First-principles data

An O atom (bonded to 2 In and 1 Zn; 2.95 Å from the defect) at an O vacancy holding one H (charge +1; as H on metal; the missing O was bonded to 1 In, 1 Ga and 2 Zn; nearest metals Ga at 2.0 Å, Zn at 2.2 Å, Zn at 2.4 Å, In at 3.0 Å and Ga at 3.1 Å) in InGaZnO4 in the amorphous phase was studied in HSE06 on r2SCAN geometries (remark: such values missed their lab check; a learned potential made the glass), where its ¹⁷O quadrupole coupling constant (C_Q) equals 5.53 MHz. the gas-phase reaction BCl2Br → BCl2 + Br was studied in a collision-limit estimate on ωB97M(2)//PBE0-D3(BJ) (remark: not checked against measurements), where its log10 of an upper bound on the high-pressure rate constant in s⁻¹ at 200 °C equals -29.5, its log10 of an upper bound on the high-pressure rate constant in s⁻¹ at 300 °C equals -21.4 and its log10 of an upper bound on the high-pressure rate constant in s⁻¹ at 400 °C equals -15.8. Within PBE0-D3(BJ)//ωB97X-D3(BJ), the gas-phase dissociative ionization e⁻ + SiH3(SMe) → SiH3⁺ + SMe + 2 e⁻ (remark: not checked against measurements) is found to have a thermodynamic threshold energy at 0 K of 11.69 eV. the gas-phase reaction [CdF2]2 → 2 CdF2 was studied in a collision-limit estimate on ωB97M(2)//PBE0-D3(BJ) (remark: not checked against measurements), where its log10 of an upper bound on the high-pressure rate constant in s⁻¹ at 200 °C equals 1.1, its log10 of an upper bound on the high-pressure rate constant in s⁻¹ at 300 °C equals 3.8 and its log10 of an upper bound on the high-pressure rate constant in s⁻¹ at 400 °C equals 5.7. Within optB88-vdW//rev-vdW-DF2, Me-amd* + NH3* → HMe-amd* + NH2* on the Cu(111) surface (HMe-amd: N,N'-dimethylacetamidine, Me-amd: N,N'-dimethylacetamidinate) (remark: not checked against measurements) is found to have a reaction energy E_rxn, non-interacting separate adsorbates of 0.52 eV. One CO2 molecule in SiO2 (amorphous, ordinary density, from bond switching) was studied in transition-state theory on PBE0-D3(BJ) on r2SCAN+rVV10 geometries (remark: not checked against measurements; the glass is a bond-switching model; may hold only below about 10^4 Pa; uncertain by an order of magnitude or more; a real film may be far more permeable), where its common logarithm of the infinite-dilution permeability in mol m⁻¹ s⁻¹ Pa⁻¹ at T = 25 °C (median of 5 supercells) equals -29.7. Within scalar-relativistic r2SCAN, a free pair of neutral calcium and zirconium atoms (for the lowest-energy unrestricted determinant found) is found to have a 2M_S at R = 0.25 Å of 2, a 2M_S at R = 0.3 Å of 4, a 2M_S at R = 0.35 Å of 2, a 2M_S at R = 0.4 Å of 2, a 2M_S at R = 0.45 Å of 2 and a 2M_S at R = 0.5 Å of 2. Within r²SCAN, Cl occupying the oxygen site in amorphous 2:3:1 In-Ga-Zn oxide (E_F = E_CBM, μ referenced to ½Cl2 and ½O2) (remark: a learned potential made the glass; not checked against measurements; some of its traps are shallow in r2SCAN, and may ionise in a larger cell) is found to have a σ of the defect formation energy E^f over all sampled sites for q = -1 of 0.58 eV. Within r2SCAN+rVV10, polar o-HfO2 (011) (bulk Pmn2_1, free-standing slab, 5 cation layers) (indexed on a 3.4 × 5.1 × 3.8 Å cell, with 1 × (OH⁻ added on the positive face and H⁺ added on the negative face) per 43 Å² cell, faces named by its polarization as cut) (remark: not checked against measurements; the film left that phase as it relaxed, and what it became depends on the search) is found to have a mean bond length of oxygen with 3 cation neighbours on the positively polarised face of 2.14 Å, a mean Bader partial charge on oxygen atoms bridging 3 cations at the face toward which the polarization points of -1.33 e, a mean bond length of oxygen with 4 cation neighbours on the positively polarised face of 2.18 Å, a mean Bader partial charge on oxygen atoms bridging 4 cations at the face toward which the polarization points of -1.34 e, an average cation–OH bond length for 2-fold coordinated OH on the positive polar surface of 2.20 Å and an average QTAIM charge of OH with 2 cation neighbors at the surface with positive polarization charge of -0.70 e. Within RPBE//rev-vdW-DF2, the decomposition of surface-bound NH3 to surface-bound NH2 and H on Ru(0001) with 5.9 coadsorbed NH per nm² (supercell area of 1.02 nm²) is found to have an intrinsic activation energy of the surface step, from the adsorbed reactant of 1.23 eV and a ΔΔE_TS (covered − clean, each vs. gas phase) of 0.24 eV. water-induced splitting of the BF2-OSi(OH)3 cluster (borosilicate glass model) at its B-O linkage in aqueous medium (+3 explicit H2O, pure H2O, associative) was studied in r2SCAN-D4/SMD//B3LYP-D4 (remark: this method missed its lab check), where its ΔG(separated reactants → reactant complex) at 25 °C equals 1.9 kJ mol⁻¹, its ΔG of the first intermediate (adduct) vs. separated reactants at 25 °C equals -43.1 kJ mol⁻¹, its G_rel of the 2nd TS (3 H transfers, T = 25 °C, zero at isolated reactants) equals -24.3 kJ mol⁻¹, its relative free energy at 25 °C of the adduct formed as the second intermediate, with the sum of the isolated reactants set to zero equals -21.8 kJ mol⁻¹, its TS3 free energy vs. free reactants (B-O bond rupture, 25 °C) equals 2.4 kJ mol⁻¹ and its relative free energy of the product complex (PC) at 25 °C, with the sum of the isolated reactants set to zero equals -29.1 kJ mol⁻¹. Within LAK on r2SCAN geometries, a Ga atom (bonded to 4 O and 1 H; to 4 O without the defect; 1.55 Å from the defect) at an O vacancy holding two H (charge +2; as one H on metal and a hydroxyl; the missing O was bonded to 1 In and 2 Ga; nearest metals Ga at 1.6 Å, Ga at 2.0 Å, In at 2.6 Å, Ga at 3.2 Å and Ga at 3.3 Å) in a-In–Ga–Zn–O with cation ratio In:Ga:Zn = 1:4:1 (remark: such values missed their lab check; a learned potential made the glass) is found to have a ⁷¹Ga quadrupole coupling constant (C_Q) of 16.1 MHz. the gas-phase reaction Ir(iPr-amd)(CO)2 + NH3 → Ir(NH2)(CO)2 + HiPr-amd (iPr-amd: N,N'-diisopropylacetamidinato) was studied in PBE0-D3(BJ), where its imaginary frequency of the transition state (absolute value) equals 1087 cm-1, its r‡(N···H), breaking equals 1.261 Å, its r‡(Ir···N), breaking equals 3.160 Å, its interatomic distance between nitrogen and hydrogen in the transition state, for the bond that forms equals 1.299 Å and its interatomic distance between iridium and nitrogen in the transition state, for the bond that forms equals 2.087 Å. Within PBEsol, ZrB2 (P6/mmm) (AlB2-type phase, under pure shear stress on (11-22) along [-1-123]) is found to have a true shear stress at a shear strain of 21% of 35.4 GPa, a true shear stress at a shear strain of 24.5% of 39.0 GPa, a true shear stress at a shear strain of 28% of 41.5 GPa, a true shear stress at a shear strain of 31.5% of 42.4 GPa, a true shear stress at a shear strain of 35% of 42.6 GPa and a true shear stress at a shear strain of 38.5% of 42.1 GPa. the reaction MoNCl* → MoN* + Cl* on Mo/N-terminated β-Mo2N(001) was studied in r2SCAN+rVV10//rev-vdW-DF2 (remark: this method puts whole depositions too far uphill), where its reaction energy E_rxn, non-interacting separate adsorbates equals 0.71 eV. Within ωB97M-V//ωB97X-D3(BJ), an intermediate of the gas-phase ligand exchange TiBr4 + AlH(CH3)2 → TiHBr3 + Al(CH3)2Br (singlet, with both the old and the new bonds) (remark: not checked against measurements) is found to have a H − H(separated reactants) at 298 K of -81.6 kJ mol⁻¹. Within transition-state theory on r2SCAN+rVV10, the reaction Mo(cht)(CO)3 → C10H7MoO3* + H* (by C-H scission; Mo(cht)(CO)3 = tricarbonyl(cycloheptatriene)molybdenum) at a full inhibitor layer of acetic acid (bound by AcOH → C2H3O2* + ½ H2; 7.4 per nm²) on bare W(110) (1.48 nm² cell, gas at 10 Pa) (remark: not checked against measurements; from a constrained structure, not a true saddle; the inhibitors move aside, over an unknown barrier; with estimated vibrations) is found to have a base-10 logarithm of the Arrhenius A factor for reaction from the adsorbed precursor state in s⁻¹ at 250 °C of 9.4 and a log10 of the forward rate constant from the adsorbed state (s⁻¹) at 250 °C of -57.0. C_O near the a-Al2O3/a-InGaZnO4 interface (in the amorphous InGaZnO4, 1.2 Å away from interface 1) was studied in HISS (remark: one site in one model; shallow levels aren't counted; includes a wider rearrangement of the stack), where its equilibrium charge state over the entire bandgap of amorphous InGaZnO4 equals 4 e. An Al atom (in C4H10Al; bonded to 2 C, and to 2 Si of the surface) of reacted AlEt3 (split into C4H10Al (on Si) and C2H5 (on Si)) on clean Si(100)-p(2×2) with buckled dimers (adsorbed at a surface density of 0.85 × 10¹⁴ per cm²) was studied in r2SCAN ΔSCF on r2SCAN+rVV10 geometries (remark: its lab check passed, but had no case like this; its calibration, in a metal, may not carry over; other products may be lower), where its BE(Al 2p3/2) relative to E_vac of the surface prior to adsorption (single-line experimental calibration) equals 77.15 eV. the InCl3 + InCl3 fragmentation channel of gas-phase (InCl3)2 was studied in ωB97M-V//ωB97X-D3(BJ) (remark: not checked against measurements), where its bond dissociation energy (BDE) at 0 K equals 1.30 eV. Within HSE06 (relaxed in HSE06), the N dopant at the O site of amorphous In-Zn-O with cation ratio In:Zn = 2:1 (O site, first coordination shell in the undefected structure: 3 In at 2.04, 2.05, 2.11 Å) (remark: a learned potential made the glass; not checked against measurements, and a related check on crystals missed; one site in one model; includes a lasting rearrangement of the glass) is found to have a defect correlation energy U_eff of 0.21 eV. Within r2SCAN+rVV10, an unsupported (100) nanosheet comprising 6 cationic layers of orthorhombic Pbcn-Hf0.5Zr0.5O2 (indexed on a 4.9 × 5.7 × 5.2 Å cell, Hf and Zr in alternate planes, in-plane lattice relaxed, with areas as cut, bare) (remark: not checked against measurements) is found to have a cation sublattice layer spacing L1–L2 (L1 at the surface, both faces averaged) of 2.402 Å, a cation sublattice layer spacing L2–L3 (L1 at the surface, both faces averaged) of 2.410 Å and a cation sublattice layer spacing L3–L4 (L1 at the surface, both faces averaged) of 2.409 Å. Within r2SCAN+rVV10, the band of the symmetric C-H stretch of CH2 bonded to C and N (one mode per cell) at the reacting site after the step Hf(NEtMe)4 → Hf(NEtMe)3* + NEtMe* on bare beta-Si3N4 (0001) (1.5 nm² surface cell) (remark: such values missed their lab check in r2SCAN+rVV10; the product may have lower forms) is found to have a harmonic wavenumber of 2883 cm-1, a fundamental frequency in the Morse oscillator model of 2743 cm-1 and a harmonic vibrational frequency upon H-to-D isotopic substitution of 2097 cm-1. An O atom (bonded to 2 In and 1 Zn; to 1 In and 2 Zn without the defect; 2.67 Å from the defect) at interstitial H (charge -1; as H on metal; nearest metals Zn at 1.7 Å, In at 1.9 Å, In at 2.9 Å, Zn at 3.1 Å and In at 3.5 Å) in a-In–Ga–Zn–O with cation ratio In:Ga:Zn = 5:1:3 was studied in LAK on r2SCAN geometries (remark: such values missed their lab check; a learned potential made the glass; usually not the lowest form at this charge; includes a lasting rearrangement of the glass), where its ¹⁷O quadrupole coupling constant (C_Q) equals 4.32 MHz.